## C9H9NO2 [P-1]
r2SCAN + SOC results
valence spin splitting: 0.00 meV
valence spin splitting coefficient α: 0.00 eV Å
conduction spin splitting: 0.00 meV
conduction spin splitting coefficient α: 0.00 eV Å

## Ag2ZnI4 [Pmn21]
r2SCAN + SOC results
valence spin splitting: 0.00 meV
valence spin splitting coefficient α: 0.15 eV Å
conduction spin splitting: 0.00 meV

## K2HgZnBr6 [R3]
r2SCAN + SOC results
valence spin splitting: 17 meV
valence spin splitting coefficient α: 0.24 eV Å
conduction spin splitting: 0.00 meV
conduction spin splitting coefficient α: 0.08 eV Å

## La2AsH3 [C2/m]
r2SCAN + SOC results
valence spin splitting: 0.00 meV
valence spin splitting coefficient α: 0.00 eV Å
conduction spin splitting: 0.00 meV
conduction spin splitting coefficient α: 0.00 eV Å

## LiAg2PSe4 [I-4]
r2SCAN + SOC results
valence spin splitting: 31 meV
conduction spin splitting: 0.00 meV

## ReH7C2O5 [P-1]
r2SCAN + SOC results
valence spin splitting: 0.00 meV
valence spin splitting coefficient α: 0.00 eV Å
conduction spin splitting: 0.00 meV
conduction spin splitting coefficient α: 0.00 eV Å

## Cs3(HSeO4)(SeO4) [P21/m]
r2SCAN + SOC results
valence spin splitting: 0.00 meV
valence spin splitting coefficient α: 0.00 eV Å
conduction spin splitting: 0.00 meV
conduction spin splitting coefficient α: 0.00 eV Å

## YSb3S6 [P21/m]
r2SCAN + SOC results
valence spin splitting: 0.00 meV
valence spin splitting coefficient α: 0.00 eV Å
conduction spin splitting: 0.00 meV
conduction spin splitting coefficient α: 0.00 eV Å

## LiInSiO4 olivine
r2SCAN + SOC results
valence spin splitting: 0.00 meV
valence spin splitting coefficient α: 0.00 eV Å
conduction spin splitting: 0.00 meV
conduction spin splitting coefficient α: 0.00 eV Å

## Ba2SrBi2 [P-3m1]
r2SCAN + SOC results
valence spin splitting: 0.00 meV
valence spin splitting coefficient α: 0.00 eV Å
conduction spin splitting: 0.00 meV
conduction spin splitting coefficient α: 0.00 eV Å

## YScW2N6 [C2/c]
r2SCAN + SOC results
valence spin splitting: 0.00 meV
valence spin splitting coefficient α: 0.00 eV Å
conduction spin splitting: 0.00 meV
conduction spin splitting coefficient α: 0.00 eV Å

## NaBaNbSe4 [P21/m]
r2SCAN + SOC results
valence spin splitting: 0.00 meV
valence spin splitting coefficient α: 0.00 eV Å
conduction spin splitting: 0.00 meV
conduction spin splitting coefficient α: 0.00 eV Å

## KBeScF6 [P21/m]
r2SCAN + SOC results
valence spin splitting: 0.00 meV
valence spin splitting coefficient α: 0.00 eV Å
conduction spin splitting: 0.00 meV
conduction spin splitting coefficient α: 0.00 eV Å

## Na6Ge2S7 [C2/c]
r2SCAN + SOC results
valence spin splitting: 0.00 meV
valence spin splitting coefficient α: 0.00 eV Å
conduction spin splitting: 0.00 meV
conduction spin splitting coefficient α: 0.00 eV Å

## Ba2TaN3 [Cmcm]
r2SCAN + SOC results
valence spin splitting: 0.00 meV
valence spin splitting coefficient α: 0.00 eV Å
conduction spin splitting: 0.00 meV
conduction spin splitting coefficient α: 0.00 eV Å

## Sn2(SO4)3 [R-3]
r2SCAN + SOC results
valence spin splitting: 0.00 meV
valence spin splitting coefficient α: 0.00 eV Å
conduction spin splitting: 0.00 meV
conduction spin splitting coefficient α: 0.00 eV Å

## CsKTlSb [Amm2]
r2SCAN + SOC results
valence spin splitting: 200 meV
conduction spin splitting: 90 meV

## Bi2(AsO5)(OH) [Cm]
r2SCAN + SOC results
valence spin splitting: 14 meV
valence spin splitting coefficient α: 0.29 eV Å
conduction spin splitting: 37 meV
conduction spin splitting coefficient α: 0.61 eV Å

## HgPoCl [C2/m]
r2SCAN + SOC results
valence spin splitting: 0.00 meV
valence spin splitting coefficient α: 0.00 eV Å
conduction spin splitting: 0.00 meV
conduction spin splitting coefficient α: 0.00 eV Å

## ClO2F [Cc]
r2SCAN + SOC results
valence spin splitting: 0.00 meV
conduction spin splitting: 0.00 meV

## C10H10Cl4OTi2 [P21/c]
r2SCAN + SOC results
valence spin splitting: 0.00 meV
valence spin splitting coefficient α: 0.00 eV Å
conduction spin splitting: 0.00 meV
conduction spin splitting coefficient α: 0.00 eV Å

## KLa(CO3)2 [C2/c]
r2SCAN + SOC results
valence spin splitting: 0.00 meV
valence spin splitting coefficient α: 0.00 eV Å
conduction spin splitting: 0.00 meV
conduction spin splitting coefficient α: 0.00 eV Å

## YIn3Br6 [P21/c]
r2SCAN + SOC results
valence spin splitting: 0.00 meV
valence spin splitting coefficient α: 0.00 eV Å
conduction spin splitting: 0.00 meV
conduction spin splitting coefficient α: 0.00 eV Å

## Y2O2(SeO4) [I41/acd]
r2SCAN + SOC results
valence spin splitting: 0.00 meV
valence spin splitting coefficient α: 0.00 eV Å
conduction spin splitting: 0.00 meV
conduction spin splitting coefficient α: 0.00 eV Å